At the r2SCAN meta-GGA level, ordered BeSe0.5S0.5 in I-42d (evaluated at temperature T = 300 K) shows a phonon thermal conductivity along the a axis of 52 W/(m K), a κ_lat (b axis) of 52 W/(m K) and a lattice part of the thermal conductivity along c of 61 W/(m K). At the r2SCAN+rVV10 level, CsSb2S4 in P-1 (evaluated at temperature T = 300 K) shows a lattice thermal conductivity (kL) of 0.98 W/(m K), a κL (isotopically pure) of 0.98 W/(m K), a κL at 100 nm grain size of 0.78 W/(m K), a thermal diffusivity due to phonons of 0.71 mm²/s, a constant-volume volumetric heat capacity ρc_v of 1.37 MJ/(m³ K) and a heat-capacity-weighted mean anharmonic linewidth relative to frequency (%) of 4.3. According to r2SCAN meta-GGA, In4MnAgS8 in R3m (evaluated at temperature T = 600 K) (remark: metallic, and in good metals electrons carry most of the heat; the lattice part leaves out scattering by electrons, so may be too high) has a lattice thermal conductivity (kL) of 1.2 W/(m K), a κL (isotopically pure) of 1.2 W/(m K), a κL at 100 nm grain size of 0.90 W/(m K), a thermal diffusivity due to phonons of 0.64 mm²/s, a constant-volume volumetric heat capacity ρc_v of 1.83 MJ/(m³ K) and a heat-capacity-weighted mean anharmonic linewidth relative to frequency (%) of 7.6. At the r2SCAN meta-GGA level, SrSn(PO4)2 in C2/c (at 300 K) shows a lattice thermal conductivity (kL) of 2.9 W/(m K), a κL (isotopically pure) of 2.9 W/(m K), a κL at 100 nm grain size of 2.2 W/(m K), a thermal diffusivity due to phonons of 1.4 mm²/s, a constant-volume volumetric heat capacity ρc_v of 2.06 MJ/(m³ K) and a heat-capacity-weighted mean anharmonic linewidth relative to frequency (%) of 2.3. At the r2SCAN meta-GGA level, Eu2BN2Br in R-3m (evaluated at temperature T = 300 K) shows a lattice thermal conductivity (kL) of 4.7 W/(m K), a κL (isotopically pure) of 4.8 W/(m K), a κL at 100 nm grain size of 3.6 W/(m K), a thermal diffusivity due to phonons of 2.9 mm²/s, a constant-volume volumetric heat capacity ρc_v of 1.61 MJ/(m³ K) and a heat-capacity-weighted mean anharmonic linewidth relative to frequency (%) of 1.8. According to r2SCAN meta-GGA, CuNd2RbS4 in Cmcm (evaluated at temperature T = 600 K) has a lattice thermal conductivity (kL) of 1.1 W/(m K), a κL (isotopically pure) of 1.1 W/(m K), a κL at 100 nm grain size of 0.94 W/(m K), a thermal diffusivity due to phonons of 0.71 mm²/s, a constant-volume volumetric heat capacity ρc_v of 1.61 MJ/(m³ K) and a heat-capacity-weighted mean anharmonic linewidth relative to frequency (%) of 6.6. At the r2SCAN meta-GGA level, Ca4SiP4 in P42/nmc (evaluated at temperature T = 600 K) shows a phonon thermal conductivity along the a axis of 2.6 W/(m K), a κ_lat (b axis) of 2.6 W/(m K) and a lattice part of the thermal conductivity along c of 2.0 W/(m K). According to r2SCAN meta-GGA, Al2BeSiN4 in I-42m (evaluated at temperature T = 300 K) has a lattice thermal conductivity (kL) of 110 W/(m K), a κL (isotopically pure) of 110 W/(m K), a κL at 100 nm grain size of 48 W/(m K), a thermal diffusivity due to phonons of 44 mm²/s, a constant-volume volumetric heat capacity ρc_v of 2.47 MJ/(m³ K) and a heat-capacity-weighted mean anharmonic linewidth relative to frequency (%) of 0.25. According to r2SCAN meta-GGA, IrInBiO6 in P-31c (evaluated at temperature T = 300 K) has a phonon thermal conductivity along the a axis of 1.8 W/(m K), a κ_lat (b axis) of 1.8 W/(m K) and a lattice part of the thermal conductivity along c of 1.8 W/(m K). According to r2SCAN+U, alpha-VO4Te in P21/c (evaluated at temperature T = 600 K) has a lattice thermal conductivity (kL) of 3.9 W/(m K), a κL (isotopically pure) of 3.9 W/(m K), a κL at 100 nm grain size of 2.9 W/(m K), a thermal diffusivity due to phonons of 1.3 mm²/s, a constant-volume volumetric heat capacity ρc_v of 2.96 MJ/(m³ K) and a heat-capacity-weighted mean anharmonic linewidth relative to frequency (%) of 3.2. At the r2SCAN+rVV10 level, BaNaP in P-62m (evaluated at temperature T = 600 K) shows a phonon thermal conductivity along the a axis of 1.0 W/(m K), a κ_lat (b axis) of 1.0 W/(m K) and a lattice part of the thermal conductivity along c of 1.4 W/(m K). According to r2SCAN meta-GGA, HfBa3F10 in Cmcm (evaluated at temperature T = 300 K) has a lattice thermal conductivity (kL) of 0.91 W/(m K), a κL (isotopically pure) of 0.91 W/(m K), a κL at 100 nm grain size of 0.86 W/(m K), a thermal diffusivity due to phonons of 0.39 mm²/s, a constant-volume volumetric heat capacity ρc_v of 2.32 MJ/(m³ K) and a heat-capacity-weighted mean anharmonic linewidth relative to frequency (%) of 6.8. According to r2SCAN meta-GGA, MoMgCa2O6 in P21/c (evaluated at temperature T = 600 K) has a phonon thermal conductivity along the a axis of 2.7 W/(m K), a κ_lat (b axis) of 2.6 W/(m K) and a lattice part of the thermal conductivity along c of 2.9 W/(m K). According to r2SCAN meta-GGA, Gd2Si2O7 in Pnma (at 300 K) has a phonon thermal conductivity along the a axis of 4.1 W/(m K), a κ_lat (b axis) of 5.5 W/(m K) and a lattice part of the thermal conductivity along c of 4.7 W/(m K). At the r2SCAN+rVV10 level, GaPSe4 in I-4 (evaluated at temperature T = 300 K) shows a lattice thermal conductivity (kL) of 3.5 W/(m K), a κL (isotopically pure) of 3.6 W/(m K), a κL at 100 nm grain size of 2.3 W/(m K), a thermal diffusivity due to phonons of 2.4 mm²/s, a constant-volume volumetric heat capacity ρc_v of 1.47 MJ/(m³ K) and a heat-capacity-weighted mean anharmonic linewidth relative to frequency (%) of 0.93. At the r2SCAN meta-GGA level, KBPO4F in Cc (evaluated at temperature T = 300 K) shows a phonon thermal conductivity along the a axis of 4.3 W/(m K), a κ_lat (b axis) of 4.0 W/(m K) and a lattice part of the thermal conductivity along c of 0.87 W/(m K).